First-principles data

Co1 Cu1 Li2 O4 [R-3m, No. 166] | r²SCAN+U | formation enthalpy -1.51 eV per atom